Simulation summary

1. In2NbS6Ta2 [C2]: LDA density of states within about 0.4 eV of the Fermi energy 0.267 states/eV per atom
2. Al2AuMnRh2Ti2 [P-4m2]: PBEsol density of states within about 0.4 eV of the Fermi energy 0.447 states/eV per atom
3. MgPt6Ti [P4/mmm], Nb-on-Ti substitution (Nb_Ti), 1 of 4 replaced: HSE06 density of states within about 0.4 eV of the Fermi energy 0.451 states/eV per atom
4. Ta3MoSi2 [Fmm2], neutral Si-on-Mo antisite, 36-atom cell: HSE06 density of states within about 0.4 eV of the Fermi energy 0.494 states/eV per atom
5. orthorhombic Mg1 O4 Rh1 Zn1 [Imma], boron on the zinc site, substituted fraction x = 1/4: PBEsol density of states within about 0.4 eV of the Fermi energy 0.517 states/eV per atom, spin polarisation in the vicinity of the Fermi level -12.60 %, net μ_spin per cell 1.443 μB, largest atomic spin magnetic moment 0.267 μB
6. Ca2PdPt3Zn4 [C222]: LDA density of states within about 0.4 eV of the Fermi energy 0.300 states/eV per atom
7. Fe8Ga3Ni [C2], far configuration: optB88-vdW density of states within about 0.4 eV of the Fermi energy 0.749 states/eV per atom, spin polarisation in the vicinity of the Fermi level -32.53 %, net μ_spin per cell 36.44 μB, largest atomic spin magnetic moment 2.288 μB
8. CaPd2Sc2 [P4/mbm], neutral Pd self-interstitial (Pd_i), supercell of 30 atoms: r²SCAN+SOC density of states within about 0.4 eV of the Fermi energy 0.734 states/eV per atom
9. Ca3N8Nb3Ta [R-3m]: PBEsol density of states within about 0.4 eV of the Fermi energy 0.245 states/eV per atom, Voigt–Reuss–Hill shear modulus 134.0 GPa, aggregate Young's modulus Y (VRH) 323.9 GPa, c11 418.4 GPa, c12 93.85 GPa, c13 82.43 GPa
10. Ga2Ni5Sb [I4/mmm]: v2-sregTM density of states within about 0.4 eV of the Fermi energy 0.530 states/eV per atom
11. As2Sc7Te2 [Imm2], neutral As monovacancy (V_As), supercell of 33 atoms: HSE06 (remark: doubtful: the average over energy may be far from the value at the Fermi level itself, and can even change the other way) density of states within about 0.4 eV of the Fermi energy 0.621 states/eV per atom
12. O5RuW [Pmma]: vdW-DF3-opt1 (remark: doubtful: the average over energy may be far from the value at the Fermi level itself, and can even change the other way) density of states within about 0.4 eV of the Fermi energy 0.196 states/eV per atom
13. Al4CuIrSc2 [Pm]: LDA density of states within about 0.4 eV of the Fermi energy 0.454 states/eV per atom
14. LaAu2GaSi [P4/nmm]: OFR2 density of states within about 0.4 eV of the Fermi energy 0.374 states/eV per atom
15. FeCoNi3Pt3 [C2/m]: r²SCAN+rVV10 density of states within about 0.4 eV of the Fermi energy 0.736 states/eV per atom, spin polarisation in the vicinity of the Fermi level -64.08 %, largest atomic spin magnetic moment 3.408 μB
16. IrSrTa [P4/nmm], neutral Ir monovacancy (V_Ir), supercell of 24 atoms: LDA density of states within about 0.4 eV of the Fermi energy 0.808 states/eV per atom
17. Co3Ni7 [C2/m], neutral Co monovacancy (V_Co) (next to 12 Ni), supercell of 30 atoms: HSE06 (remark: doubtful: the run may have ended in a false, metastable or unconverged electronic or spin state) density of states within about 0.4 eV of the Fermi energy 0.294 states/eV per atom, spin polarisation in the vicinity of the Fermi level -29.85 %, net μ_spin per cell 32.27 μB, largest atomic spin magnetic moment 2.124 μB
18. Rh5Sr2Zn5 [Pmmm], neutral Zn monovacancy (V_Zn) (next to 4 Rh and 4 Zn), supercell of 24 atoms: SOGGA density of states within about 0.4 eV of the Fermi energy 0.744 states/eV per atom
19. NiAs-type AlAs [P63/mmc], N-on-As substitution (N_As), 1 of 24 replaced: OFR2 density of states within about 0.4 eV of the Fermi energy 0.222 states/eV per atom
20. Fr2CuF6 [Fm-3m], Ag substituting for Cu, 1 in 4: r²SCAN-L (remark: doubtful: the cells may differ in a second way, such as a distortion that only some of them made, so their differences needn't come from the stated change) density of states within about 0.4 eV of the Fermi energy 0.332 states/eV per atom, spin polarisation in the vicinity of the Fermi level 71.12 %
21. Co3Si [P63/mmc], Ni-on-Co substitution (Ni_Co), 1 of 18 replaced: r2SCAN density of states within about 0.4 eV of the Fermi energy 1.078 states/eV per atom
22. CaGeZn [P63/mmc]: vdW-DF3-opt2 density of states within about 0.4 eV of the Fermi energy 0.265 states/eV per atom
23. Ag3AlCu2 [P3m1], neutral Al antisite on the Cu site (Al_Cu) (site 2 of 2), supercell of 24 atoms: r2SCAN density of states within about 0.4 eV of the Fermi energy 0.285 states/eV per atom
24. OsSi [Pm-3m], neutral Os vacancy, 32-atom cell: TPSS density of states within about 0.4 eV of the Fermi energy 0.256 states/eV per atom
25. Al3Mg2Ni [P63/mmc], neutral Mg monovacancy (V_Mg), supercell of 36 atoms: BEEF-vdW density of states within about 0.4 eV of the Fermi energy 0.341 states/eV per atom
26. N6Sc3TaTi2 [C2/m], neutral Sc monovacancy (V_Sc) (site 2 of 2), supercell of 36 atoms: PBEsol density of states within about 0.4 eV of the Fermi energy 0.292 states/eV per atom
27. Zr2Si [I4/mcm], Cu substituting for Si, 1 in 8: r2SCAN density of states within about 0.4 eV of the Fermi energy 0.675 states/eV per atom
28. SnGe5 [Pmm2], Sb substituting for Ge (site 4 of 7), 1 in 20: r²SCAN-L density of states within about 0.4 eV of the Fermi energy 0.193 states/eV per atom
29. Ni3Cu3Al2 [P3m1], Pd substituting for Ni (next to 12 Ni), 8.33% Pd: BLYP density of states within about 0.4 eV of the Fermi energy 0.765 states/eV per atom, spin polarisation in the vicinity of the Fermi level -32.92 %, net μ_spin per cell 4.044 μB, largest atomic spin magnetic moment 0.536 μB
30. As2MoTa [P-3m1], Ti-on-Mo substitution (Ti_Mo), 1 of 9 replaced: PBEsol density of states within about 0.4 eV of the Fermi energy 0.419 states/eV per atom
31. Ni2Te2Y7 [Imm2]: r²SCAN+rVV10 density of states within about 0.4 eV of the Fermi energy 0.827 states/eV per atom
32. BTi [Pnma], Ga-on-B substitution (Ga_B), 12.5% Ga substitution: PBEsol density of states within about 0.4 eV of the Fermi energy 0.526 states/eV per atom